Simulation summary

Cd4SSe4Zn (P1)
functional: PBEsol+D3(BJ)
remark: doubtful: it includes the strain energy of another functional's geometry
Cd4ZnS5–Cd4ZnSe5 mixing energy (I-4 endmembers as reference): 0.662 meV per atom